Calculated properties

cubic InAgRbCsCl6 in F-43m by r2SCAN (remark: doubtful: it includes the strain energy of another functional's geometry) -> Cs2AgInCl6–Rb2AgInCl6 mixing energy (Fm-3m endmembers as reference) 0.610 meV atom⁻¹